{"formula": "Sr2(VO)3(SeO3)5", "sg": "Pnma", "xc": "LDA", "remark": "in its own antiferromagnetic order", "magnetic moment [μB per atom]": 0.00}